Compound	Space group	System	Method	Remark	Result
ordered Mg0.5Hg0.5Te	Pmn21, No. 31	-	DFT (PBEsol)	without LO-TO splitting	ω_max(Γ) 261 cm⁻¹
Zr6Ru5Pd	Immm, No. 71	-	PET-MAD-S 1.6 (machine-learned potential)	-	lowest ω_opt(Γ) (< 0 if imaginary) 83.85 cm⁻¹
ordered Mg0.5Zn0.5Sc	P4mm, No. 99	-	HISS	-	density of states within about 0.4 eV of the Fermi energy 0.574 states/eV per atom
MgCd3Zn2S6	P31m, No. 157	(10-10) face, 6.0 Å film	DFT (r2SCAN)	-	surface formation energy 0.45 J/m²
MgCu2GeSe4	I-42m, No. 121	(100) face, 11.4 Å film	DFT (PBEsol)	-	surface formation energy 0.74 J/m²
Au3Cu5Sn8	P3m1, No. 156	neutral missing Au atom (v_Au) (site 1 of 3), 48-atom cell, from the pure elements	DFT (PBEsol)	-	formation energy 1.02 eV
Y4CoGa3	Pmm2, No. 25	neutral missing Ga atom (v_Ga) (site 1 of 3), 32-atom cell, from the pure elements	DFT (r2SCAN)	-	formation energy 2.19 eV
Cs2Pt3S4	Fmmm	neutral S vacancy, 36-atom cell, from the pure elements	SevenNet-l3i5 (machine-learned potential)	-	formation energy 2.02 eV
ZrPd3	I4/mmm, No. 139	(100) face, 5.9 Å film	DFT (r2SCAN)	-	surface formation energy 2.04 J/m²
InNbO4	Pnc2, No. 30	neutral In-on-Nb antisite (In_Nb), 24-atom cell, from the pure elements	DFT (PBEsol)	-	formation energy 8.27 eV
Cr2GaC	R3m, No. 160	-	DFT (r2SCAN)	-	density of states within about 0.2 eV of the Fermi energy 0.618 states/eV per atom; Fermi velocity averaged over the Fermi surface 3.088 10⁵ m/s
CoPS	P21/c, No. 14	(110) face, 11.3 Å film	DFT (PBEsol)	-	E_vac − E_F 4.83 eV